DFT results

- Ir(111), with a quarter layer of O in fcc hollows (2×2), Cl atom (bonded to W; Cl-W 2.31 Å) of intact adsorbed WCl5, coverage 0.98 per nm²: PBEsol ΔSCF on r2SCAN+rVV10 geometries (remark: its lab check passed, but had no case like this; a bond of the surface opens) core-level Cl 2p3/2 binding energy (from the Fermi level, calibrated to one measured line) 197.91 eV
- monoclinic HfO2 with a fluorinated (001) face carrying bridging fluorine at an areal density of 7.6 nm⁻², Cl atom (bonded to Mo, and to Hf of the surface) of intact adsorbed MoO2Cl2, adsorbed at a surface density of 0.95 × 10¹⁴ per cm²: PBEsol ΔSCF on r2SCAN+rVV10 geometries (remark: its lab check passed, but had no case like this; one of several forms of this termination; the surface is metastable, as it has a lower form; partly dissociated, with a bond stretched by over 18%) core-level Cl 2p3/2 binding energy (from the vacuum level of the adsorbate-free surface, calibrated to one measured line) 204.43 eV
- (101) surface of α-cristobalite SiO2 with a single-silanol density of 4.9 nm⁻², Cl atom (in Cl5Si2; bonded to Si; one of 5 alike) of the adsorbed product of the step O-H* + Si2Cl6 → O-Si(SiCl3)Cl2* + HCl (SiCl3 = trichlorosilyl), adsorbed at a surface density of 0.61 × 10¹⁴ per cm²: HSE06 ΔSCF on r2SCAN+rVV10 geometries (remark: its lab check passed, but had no case like this; the product may have lower forms) core-level Cl 2p3/2 binding energy (from the vacuum level of the adsorbate-free surface, calibrated to one measured line) 206.04 eV
- H-terminated Si(100)-(2×1) (one H per dimer atom), Cl atom (bonded to Nb; Cl-Nb 2.26 Å) of intact adsorbed NbCl5, adsorbed at a surface density of 0.85 × 10¹⁴ per cm²: PBEsol ΔSCF on r2SCAN+rVV10 geometries (remark: its lab check passed, but had no case like this; less sure, as electrons probably drifted into a level that the hole pulls down) core-level Cl 2p3/2 binding energy (from the vacuum level of the adsorbate-free surface, calibrated to one measured line) 204.31 eV
- clean Mo(110) surface, Cl atom (in Cl3Ti; bonded to Ti, and to 2 Mo of the surface; Cl-Ti 2.48 Å, Cl-surface Mo 2.61 Å) of the adsorbed product of the step TiCl4 → TiCl3* + Cl*, adsorbed at a surface density of 0.89 × 10¹⁴ per cm²: PBEsol ΔSCF on r2SCAN+rVV10 geometries (remark: its lab check passed, but had no case like this; the product may have lower forms) core-level Cl 2p3/2 binding energy (from the Fermi level, calibrated to one measured line) 199.67 eV
- amorphous Ta2O5 with 4.7 OH per nm², Cl atom (in Cl2HHfO; bonded to Hf; accepting an H bond from O; one of 2 alike) of the adsorbed product of the step O-HfCl3* + H2O → O-HfCl2(OH)* + HCl (earlier: HfCl4 binds at O-H and loses Cl as HCl), coverage 0.79 per nm²: PBEsol ΔSCF on r2SCAN+rVV10 geometries (remark: its lab check passed, but had no case like this; one small patch, and a learned potential made the glass; the surface is metastable, as it has a lower form; the product may have lower forms) core-level Cl 2p3/2 binding energy (from the vacuum level of the adsorbate-free surface, calibrated to one measured line) 203.10 eV
- hydroxyl-covered (0001) face of alpha-Al2O3 bearing 15.3 bridged OH groups per square nanometre, Cl atom (in Cl2Zr; bonded to Zr) of the adsorbed product of the step O-H* + O-ZrCl3* → (O)2ZrCl2* + HCl (earlier: ZrCl4 binds at O-H and loses Cl as HCl), adsorbed at a surface density of 0.73 × 10¹⁴ per cm²: HSE06 ΔSCF on r2SCAN+rVV10 geometries (remark: its lab check passed, but had no case like this; the product may have lower forms) core-level Cl 2p3/2 binding energy (from the vacuum level of the adsorbate-free surface, calibrated to one measured line) 202.26 eV
- clean RuAl(110) surface, Cl atom (bonded to Al and 2 Ru of the surface) of reacted SiHCl3 (split into Cl2Si (on Ru), H (on Ru) and Cl (on Al and Ru)), adsorbed at a surface density of 1.00 × 10¹⁴ per cm²: PBEsol ΔSCF on r2SCAN+rVV10 geometries (remark: its lab check passed, but had no case like this; other products may be lower) core-level Cl 2p3/2 binding energy (from the Fermi level, calibrated to one measured line) 198.95 eV
- 0.25 ML O(hcp)/Ru(0001)-(2×2), Cl atom (in Cl2Si; bonded to Si, and to Ru of the surface) of reacted SiCl4 (split into Cl2Si (on O and Ru) and 2 × Cl (on Ru)), adsorbed at a surface density of 0.99 × 10¹⁴ per cm²: r2SCAN ΔSCF on r2SCAN+rVV10 geometries (remark: its lab check passed, but had no case like this; other products may be lower) core-level Cl 2p3/2 binding energy (from the Fermi level, calibrated to one measured line) 198.77 eV
- Si0.5Ge0.5(100), with OH on each dimer's Si and H on its Ge, on alternate sides of the row, Cl atom (bonded to Mo; one of 2 alike) of intact adsorbed MoO2Cl2, coverage 0.82 per nm²: PBEsol ΔSCF on r2SCAN+rVV10 geometries (remark: its lab check passed, but had no case like this; one random arrangement of the alloy; at best metastable, as a reacted form is lower; less sure, as electrons probably drifted into a level that the hole pulls down) core-level Cl 2p3/2 binding energy (from the vacuum level of the adsorbate-free surface, calibrated to one measured line) 204.01 eV
- bare amorphous InGaZnO4, Cl atom (bonded to Zr, and to In of the surface) of intact adsorbed ZrCl4, coverage 0.86 per nm²: PBEsol ΔSCF on r2SCAN+rVV10 geometries (remark: its lab check passed, but had no case like this; one small patch, and a learned potential made the glass) core-level Cl 2p3/2 binding energy (from the vacuum level of the adsorbate-free surface, calibrated to one measured line) 204.68 eV
- clean Cu(111) surface, Cl atom (bonded to As, and to Cu of the surface) of intact adsorbed AsCl3, adsorbed at a surface density of 1.14 × 10¹⁴ per cm²: PBEsol ΔSCF on r2SCAN+rVV10 geometries (remark: its lab check passed, but had no case like this; at best metastable, as a reacted form is lower) core-level Cl 2p3/2 binding energy (from the Fermi level, calibrated to one measured line) 198.39 eV
- NH2/NH-terminated a-Si3N4 (4.3 NH2 nm⁻², 4.3 NH nm⁻²), Cl atom (bonded to Si; accepting 2 H bonds from N; one of 2 alike) of intact adsorbed SiCl4, adsorbed at a surface density of 0.86 × 10¹⁴ per cm²: r2SCAN ΔSCF on r2SCAN+rVV10 geometries (remark: its lab check passed, but had no case like this; one small patch, and a learned potential made the glass; the surface is metastable, as it has a lower form; a bond of the surface opens) core-level Cl 2p3/2 binding energy (from the vacuum level of the adsorbate-free surface, calibrated to one measured line) 201.97 eV
- bare C54-TiSi2(001), Cl atom (bonded to Ti of the surface) of reacted MoO2Cl2 (split into ClMoO2 (on Si and Ti) and Cl (on Ti)), coverage 0.64 per nm²: r2SCAN ΔSCF on r2SCAN+rVV10 geometries (remark: its lab check passed, but had no case like this; the thin slab distorts; the surface is metastable, as it has a lower form; other products may be lower) core-level Cl 2p3/2 binding energy (from the Fermi level, calibrated to one measured line) 198.08 eV
- bare AlN(10-10), Cl atom (in Cl3Si; bonded to Si; one of 2 alike) of reacted SiCl4 (split into Cl3Si (on Al and N) and Cl (on Al)), coverage 1.08 per nm²: r2SCAN ΔSCF on r2SCAN+rVV10 geometries (remark: its lab check passed, but had no case like this; other products may be lower) core-level Cl 2p3/2 binding energy (from the vacuum level of the adsorbate-free surface, calibrated to one measured line) 204.91 eV
- bare TiN(100), Cl atom (in ClMoO2; bonded to Mo, and to Ti of the surface) of the adsorbed product of the step MoO2Cl2 → MoO2Cl* + Cl*, coverage 0.86 per nm²: RPBE ΔSCF on r2SCAN+rVV10 geometries (remark: its lab check passed, but had no case like this; the product may have lower forms) core-level Cl 2p3/2 binding energy (from the Fermi level, calibrated to one measured line) 199.49 eV